Simulation summary

DFT-r2SCAN run on Ni3CrHf4As4 (101) (space group Pm, no. 6) finished: specific surface energy = 1.58 J/m2
r²SCAN+rVV10 run on Nb2CrSe4 (space group C2/m, no. 12) finished: total magnetic moment per atom = 0.00 Bohr magnetons per atom
DFT-r2SCAN run on Sc6O5 (space group Cmmm, no. 65) finished: ΔHf = -2.85 eV atom⁻¹
r²SCAN+U run on Rh4MnCu3O9 (space group P-6m2, no. 187) finished: volumetric mass density = 6.79 g/cm3, energy relative to the most stable decomposition products = 35 meV atom⁻¹
r²SCAN+U run on ferrous molybdate (FeMoO4) (space group P-1, no. 2) finished: energy gain of the most stable altermagnetic configuration over the lowest non-altermagnetic one = -15.1 meV per magnetic atom
DFT-r2SCAN run on InYBa3Sb4 (space group Pnma, no. 62) finished: total magnetic moment per atom = 0.00 Bohr magnetons per atom
diffusion Monte Carlo on cohesion (with LDA's fixed nodes) run on ZrSiTe4 (space group Cmc21, no. 36) finished: DMC cohesive energy = 3.97 eV atom⁻¹
DFT-r2SCAN run on ZnRh2O5 (space group Cmcm) finished: volumetric mass density = 6.19 g/cm3, energy relative to the most stable decomposition products = 205 meV atom⁻¹, cohesive energy per atom = 4.24 eV atom⁻¹
DFT-r2SCAN run on Ga2TiO5 (space group Cmcm), (010) surface finished: specific surface energy = 1.05 J/m2
r²SCAN+U+rVV10 run on CoBiGeO5 (space group P21/c, no. 14) finished: ΔHf = -1.53 eV atom⁻¹
DFT-r2SCAN run on Si2BAs (space group Pna21, no. 33) finished: total magnetic moment per atom = 0.00 Bohr magnetons per atom
r²SCAN+rVV10 run on Sc2SnTe5 (space group Cm) finished: ΔHf = -0.96 eV atom⁻¹